Computed values

DFT-r2SCAN predicts that a dilute Cl impurity in TaTiC2 (space group No. 123) has a heat of solution of Cl on C's site of 0.41 eV, a heat of solution of Cl on C's site at saturation of 2.70 eV and a change of volume by one atom of Cl on C's site of 10.7 Å³. DFT-r2SCAN predicts that a dilute Cl solute in TiNb2C2 (space group C2/c) has a heat of solution of Cl on C's site of 1.08 eV, a heat of solution of Cl on C's site at saturation of 3.68 eV and a change of volume by one atom of Cl on C's site of 7.1 Å³. DFT-r2SCAN gives a dilute Cl solute in Ti5Al2C3 (space group R-3m) a heat of solution of Cl on C's site of -0.46 eV, a heat of solution of Cl on C's site at saturation of 2.36 eV and a change of volume by one atom of Cl on C's site of 7.6 Å³. DFT-r2SCAN predicts that a dilute Cl impurity in rock-salt TiC has a heat of solution of Cl on C's site of -0.75 eV, a heat of solution of Cl on C's site at saturation of 1.77 eV and a change of volume by one atom of Cl on C's site of 10.1 Å³. DFT-r2SCAN gives a dilute Cl impurity in V2Ti2C3 (space group No. 12) a heat of solution of Cl on C's site of 0.85 eV, a heat of solution of Cl on C's site at saturation of 3.45 eV and a change of volume by one atom of Cl on C's site of 9.2 Å³.